Simulation summary

formula, symmetry, system, functional, cubic-to-harmonic force ratio in percent at classical thermal displacements, four-phonon share of heat-carrying phonon scattering in per cent, 100 × κC/(κP + κC)
CaMgSn, P4/nmm, at 600 K, r2SCAN, 26, 13, 4
Ga4SrS7, Pmn2_1, at 600 K, r2SCAN, 25, 24, 41
RuFeHfGe, F-43m, at 600 K, r2SCAN, 14, 10, 2
AuPt2S4, P2/m, at 300 K, r2SCAN, 14, 14, 12
ordered inverse spinel magnesium orthotitanate, -, at 300 K, r2SCAN, 15, 3, 6
TaInZn2N4, Pmn2_1, at 600 K, r2SCAN, 23, 14, 2
Ho2SiO4S, Pbcm, at 300 K, r2SCAN, 14, 4, 9
ferroelectric LiNbO3, R3c, at 300 K, r2SCAN, 16, 7, 10
scheelite-type HfSiO4, I41/a, at 300 K, r2SCAN, 11, 2, 2
MgBa2Sb2, Ibam, at 300 K, r2SCAN+rVV10, 20, 9, 7
MnIn2Se2S2, C2, at 300 K, r2SCAN+rVV10, 21, 12, 1
CuAu-ordered copper aluminum disulfide, -, at 600 K, r2SCAN, 28, 26, 4